Calculations on gaseous HfCl4(NMe3) (name: tetrachloro(trimethylamine)hafnium) with ωB97M-V without VV10//ωB97X-D3(BJ) (remark: not checked against measurements) yield an isotropic static electronic polarizability of 20.8 Å^3.
Calculations on the dissociation of adsorbed CH3C into adsorbed CH2C and H on the Al/Rh-terminated RhAl(110) surface with optB88-vdW//rev-vdW-DF2 (remark: not checked against measurements) yield a ΔEr (each adsorbed species calculated separately) of -0.03 eV.
With transition-state theory on HSE06-D3(BJ)//r2SCAN+rVV10, we obtain for the reaction O-H* + AlMe2(OiPr) → O-AlMe(OiPr)* + CH4 (AlMe2(OiPr) = isopropoxodimethylaluminium) at a full inhibitor layer of (dimethylamino)trimethylsilane (bound by SiMe3(NMe2) + H* → SiC3H9* + C2H7N; 2.7 per nm²), less one molecule per cell, on amorphous Al2O3 with 7.2 OH per 100 Å² of surface (1.11 nm² periodic slab, gas held at 10 Pa) (remark: not checked against measurements; one patch of a glass that a learned potential made; the slab has a lower form; with estimated vibrations) a log10 of the net turnover frequency in s⁻¹ at 150 °C, neglecting competing reactions of 4.3, a log10 of the net turnover frequency in s⁻¹ at 250 °C, neglecting competing reactions of 4.3 and a log10 of the net turnover frequency in s⁻¹ at 350 °C, neglecting competing reactions of 4.3.
With PBEsol ΔSCF on r2SCAN+rVV10 geometries, we obtain for a C atom (bonded to 2 H and 2 C; one of 2 alike) of intact adsorbed (benzene)(1,3-cyclohexadiene)ruthenium on Mo(110)-(2×1) with 0.5 ML of O in threefold hollow sites (surface coverage 0.89 nm⁻²) (remark: its lab check passed, but had no case like this; partly dissociated, with a bond stretched by over 18%; at best metastable, as a reacted form is lower; the hole is probably overscreened in this small cell; a charge-transfer final state, so the main line may lie higher) an EB(C 1s) (EF = 0, calibrated to one experimental line) of 285.04 eV.
Calculations on a free-standing 2.97 nm thick (111) film of Nb (space group Im-3m) (31 atomic layers) with RPBE on rescaled r2SCAN geometries (remark: not checked against measurements) yield an E − E_bulk per atom at 0 K of 0.170 eV atom⁻¹ and an effective surface energy γ_eff at 0 K (excess energy per nominal area) of 2.18 J/m².
Calculations on La-doped wurtzite Al0.67Sc0.33N with La on 16.7% of cation sites ((0001) film biaxially strained by +2%, one Al24Sc16La8N48 SQS, P reversal in 48 f.u., lowest path found, path unconstrained) with HSE06 on r2SCAN+rVV10 geometries (remark: not checked against measurements) yield a polarization switching barrier of 24.9 meV per formula unit.
Calculations on the Σ29 (423)[11-2] symmetric tilt grain boundary in bcc W with r2SCAN + Landauer transport (remark: this method missed its lab check; may not be converged) yield a specific resistance of 1.59 fΩ m², a ⟨R⟩, average electron reflection probability of 57.0 % and a G/A (Landauer) of 0.3591 ×10¹⁵ S/m².
With rev-vdW-DF2, we obtain for the reaction BH2OC(CF3)(CHC(CF3)(O))* → hfac* + BH2* on Rh(211) (hfac: hexafluoroacetylacetonate) (remark: not checked against measurements) a ΔEr (each adsorbed species calculated separately) of 0.09 eV.